C2H5* → C2H4* + H* on Ir(211) by non-spin-polarized r2SCAN+rVV10//rev-vdW-DF2 (remark: the same calculation in rev-vdW-DF2 missed its lab check; these minima needn't be the lowest) => forward activation energy from the local minimum immediately preceding the transition state 0.208 eV, reverse activation energy relative to the adjacent product-side local minimum 0.963 eV
the reaction Al(C2H5)(CH3O)* → Al(CH3O)* + C2H5* on Al3Ta(110) by non-spin-polarized r2SCAN+rVV10//rev-vdW-DF2 in VASP (remark: the same calculation in rev-vdW-DF2 missed its lab check; these minima needn't be the lowest) => forward activation energy from the local minimum immediately preceding the transition state 1.040 eV, reverse activation energy relative to the adjacent product-side local minimum 0.118 eV
the reaction Si(CH3)3(OH)* → Si(CH3)2(OH)* + CH3* on Ru(0001) by non-spin-polarized r2SCAN+rVV10//rev-vdW-DF2 (remark: the same calculation in rev-vdW-DF2 missed its lab check; these minima needn't be the lowest) => forward activation energy from the local minimum immediately preceding the transition state 0.755 eV, reverse activation energy relative to the adjacent product-side local minimum 1.195 eV
reaction SiHCl2* → SiHCl* + Cl* on CsCl-type RuSi(110) by non-spin-polarized r2SCAN+rVV10//rev-vdW-DF2 in VASP (remark: the same calculation in rev-vdW-DF2 missed its lab check; these minima needn't be the lowest) => forward activation energy from the local minimum immediately preceding the transition state 0.797 eV, reverse activation energy relative to the adjacent product-side local minimum 0.033 eV
the reaction MoF2* → MoF* + F* on β-Mo2N(001) by non-spin-polarized r2SCAN+rVV10//rev-vdW-DF2 in VASP (remark: the same calculation in rev-vdW-DF2 missed its lab check; these minima needn't be the lowest) => forward activation energy from the local minimum immediately preceding the transition state 0.380 eV, reverse activation energy relative to the adjacent product-side local minimum -0.007 eV
the reaction SiHN(C(CH3)(NCH3))(CH3)* → SiN(C(CH3)(NCH3))(CH3)* + H* on ScSi(010) by non-spin-polarized r2SCAN+rVV10//rev-vdW-DF2 (remark: the same calculation in rev-vdW-DF2 missed its lab check; these minima needn't be the lowest) => forward activation energy from the local minimum immediately preceding the transition state 0.382 eV, reverse activation energy relative to the adjacent product-side local minimum 0.668 eV
reaction SiH3OC(CH3)(CHC(CH3)(O))* → SiH2OC(CH3)(CHC(CH3)(O))* + H* on NiSi(111) by non-spin-polarized r2SCAN+rVV10//rev-vdW-DF2 in VASP (remark: the same calculation in rev-vdW-DF2 missed its lab check; these minima needn't be the lowest) => forward activation energy from the local minimum immediately preceding the transition state 0.165 eV, reverse activation energy relative to the adjacent product-side local minimum 0.015 eV
elementary step CH3NC(CH3)NC* + O* → CH2NC(CH3)NC* + OH* on Rh(111) by non-spin-polarized r2SCAN+rVV10//rev-vdW-DF2 in VASP (remark: the same calculation in rev-vdW-DF2 missed its lab check; these minima needn't be the lowest) => forward activation energy from the local minimum immediately preceding the transition state 1.315 eV, reverse activation energy relative to the adjacent product-side local minimum 1.272 eV
CH3O* → HCHO* + H* on Mo(111) by non-spin-polarized r2SCAN+rVV10//rev-vdW-DF2 in VASP (remark: the same calculation in rev-vdW-DF2 missed its lab check; these minima needn't be the lowest) => forward activation energy from the local minimum immediately preceding the transition state 0.670 eV, reverse activation energy relative to the adjacent product-side local minimum 0.774 eV
RhCl(CO)* → RhCl* + CO* on RhAl(110) by non-spin-polarized r2SCAN+rVV10//rev-vdW-DF2 in VASP (remark: the same calculation in rev-vdW-DF2 missed its lab check; these minima needn't be the lowest) => forward activation energy from the local minimum immediately preceding the transition state 0.843 eV, reverse activation energy relative to the adjacent product-side local minimum 0.209 eV
the reaction HN(CH3)2* → CH3NHCH2* + H* on W(110) by non-spin-polarized r2SCAN+rVV10//rev-vdW-DF2 (remark: the same calculation in rev-vdW-DF2 missed its lab check; these minima needn't be the lowest) => forward activation energy from the local minimum immediately preceding the transition state 0.592 eV, reverse activation energy relative to the adjacent product-side local minimum 1.038 eV
the reaction CNH* → CN* + H* on TiN(100) by non-spin-polarized r2SCAN+rVV10//rev-vdW-DF2 (remark: the same calculation in rev-vdW-DF2 missed its lab check; these minima needn't be the lowest) => forward activation energy from the local minimum immediately preceding the transition state -0.004 eV, reverse activation energy relative to the adjacent product-side local minimum 0.681 eV
reaction TiBr2* + H* → TiBr* + HBr* on C49-TiSi2(021) by non-spin-polarized r2SCAN+rVV10//rev-vdW-DF2 in VASP (remark: the same calculation in rev-vdW-DF2 missed its lab check; these minima needn't be the lowest) => forward activation energy from the local minimum immediately preceding the transition state 1.189 eV, reverse activation energy relative to the adjacent product-side local minimum 0.058 eV
cyclo[CH(O)CH2CH2CHCHCH2CH2CH]* + * → cyclo[C(O)CH2CH2CHCHCH2CH2CH]* + H* over Cu(111) by non-spin-polarized r2SCAN+rVV10//rev-vdW-DF2 (remark: the same calculation in rev-vdW-DF2 missed its lab check; these minima needn't be the lowest) => forward activation energy from the local minimum immediately preceding the transition state 0.410 eV, reverse activation energy relative to the adjacent product-side local minimum 0.847 eV